DFT results

## RbPuGeSe3 (P21/m)
r2SCAN+rVV10 results
4p-projected electron count per Rb site in the occupied bands: 6.0
DOS-weighted average of E − E_VBM over occupied Rb 4p states: -11.53 eV
6d-projected electron count per Pu site in the occupied bands: 2.0
5f-projected electron count per Pu site in the occupied bands: 5.3
DOS-weighted average of E − E_VBM over occupied Pu 5f states: -0.71 eV
4s-projected electron count per Ge site in the occupied bands: 1.7

## Y2Cu3AgAl4 (P-4m2)
r²SCAN results
3p-projected electron count per Al site in the occupied bands: 2.5
centroid of the occupied Al 3p PDOS (EF = 0): -2.74 eV

## TiZn7 (R-3m)
r²SCAN results
3d-projected electron count per Ti site in the occupied bands: 3.6
centroid of the occupied Ti 3d PDOS (EF = 0): -1.76 eV
3d-projected electron count per Zn site in the occupied bands: 10
centroid of the occupied Zn 3d PDOS (EF = 0): -8.05 eV

## C6H7IO3 (P21)
r2SCAN+rVV10 results
5p-projected electron count per I site in the occupied bands: 4.8
DOS-weighted average of E − E_VBM over occupied I 5p states: -1.37 eV

## La2NCl2F (Ibam)
r²SCAN results
5d-projected electron count per La site in the occupied bands: 1.4
DOS-weighted average of E − E_VBM over occupied La 5d states: -2.58 eV
4f-projected electron count per La site in the occupied bands: 0.2
DOS-weighted average of E − E_VBM over occupied La 4f states: -1.30 eV
2p-projected electron count per N site in the occupied bands: 3.8
DOS-weighted average of E − E_VBM over occupied N 2p states: -0.63 eV

## Co6Ge2Si (Amm2)
r²SCAN results
3p-projected electron count per Si site in the occupied bands: 3.1
centroid of the occupied Si 3p PDOS (EF = 0): -5.01 eV

## CuNpF6 (P-1)
r2SCAN+U results
2p-projected electron count per F site in the occupied bands: 5.5
DOS-weighted average of E − E_VBM over occupied F 2p states: -4.27 eV

## TiNiRh4Zn2 (P4/mmm)
r²SCAN results
3d-projected electron count per Zn site in the occupied bands: 10
centroid of the occupied Zn 3d PDOS (EF = 0): -6.92 eV

## BaHgF6 (R-3m)
r²SCAN results
5p-projected electron count per Ba site in the occupied bands: 6.0
DOS-weighted average of E − E_VBM over occupied Ba 5p states: -8.85 eV
5d-projected electron count per Hg site in the occupied bands: 9.3
DOS-weighted average of E − E_VBM over occupied Hg 5d states: -5.50 eV
2p-projected electron count per F site in the occupied bands: 5.6
DOS-weighted average of E − E_VBM over occupied F 2p states: -1.82 eV

## Mg6Pd2Zn (P-3m1)
r²SCAN results
4d-projected electron count per Pd site in the occupied bands: 9.7
centroid of the occupied Pd 4d PDOS (EF = 0): -3.16 eV
3d-projected electron count per Zn site in the occupied bands: 10
centroid of the occupied Zn 3d PDOS (EF = 0): -7.72 eV

## ScGa2 (I41/amd)
r²SCAN results
3d-projected electron count per Sc site in the occupied bands: 2.0
centroid of the occupied Sc 3d PDOS (EF = 0): -1.72 eV
4s-projected electron count per Ga site in the occupied bands: 1.1
centroid of the occupied Ga 4s PDOS (EF = 0): -6.12 eV
4p-projected electron count per Ga site in the occupied bands: 2.1
centroid of the occupied Ga 4p PDOS (EF = 0): -3.05 eV

## InCmCl6 (C2)
r2SCAN+rVV10 results
5s-projected electron count per In site in the occupied bands: 0.8
DOS-weighted average of E − E_VBM over occupied In 5s states: -6.15 eV
5p-projected electron count per In site in the occupied bands: 1.4
Cm 6d orbital occupancy per atom: 1.6
Cm 5f orbital occupancy per atom: 7.1
occupied Cm 5f band center relative to the VBM: -1.33 eV

## V12Pt3Si (Pmmm)
r²SCAN results
3d-projected electron count per V site in the occupied bands: 4.0
centroid of the occupied V 3d PDOS (EF = 0): -1.86 eV
5d-projected electron count per Pt site in the occupied bands: 8.7
centroid of the occupied Pt 5d PDOS (EF = 0): -5.01 eV
3p-projected electron count per Si site in the occupied bands: 3.2
centroid of the occupied Si 3p PDOS (EF = 0): -3.84 eV

## ZrNb(PO4)3 (R3c)
r²SCAN results
4d-projected electron count per Zr site in the occupied bands: 1.7
DOS-weighted average of E − E_VBM over occupied Zr 4d states: -3.85 eV
4d-projected electron count per Nb site in the occupied bands: 2.5
DOS-weighted average of E − E_VBM over occupied Nb 4d states: -4.52 eV
3p-projected electron count per P site in the occupied bands: 1.0
DOS-weighted average of E − E_VBM over occupied P 3p states: -5.08 eV

## Sn4GeTe4Se (R3m)
r2SCAN+rVV10 results
5s-projected electron count per Te site in the occupied bands: 1.8
DOS-weighted average of E − E_VBM over occupied Te 5s states: -11.77 eV
5p-projected electron count per Te site in the occupied bands: 4.3
DOS-weighted average of E − E_VBM over occupied Te 5p states: -3.30 eV
4p-projected electron count per Se site in the occupied bands: 4.4
DOS-weighted average of E − E_VBM over occupied Se 4p states: -3.50 eV

## Cs2AsS5 (P-1)
r2SCAN+rVV10 results
5p-projected electron count per Cs site in the occupied bands: 6.0
DOS-weighted average of E − E_VBM over occupied Cs 5p states: -7.51 eV
4s-projected electron count per As site in the occupied bands: 1.4
DOS-weighted average of E − E_VBM over occupied As 4s states: -12.62 eV
4p-projected electron count per As site in the occupied bands: 2.8
3p-projected electron count per S site in the occupied bands: 4.6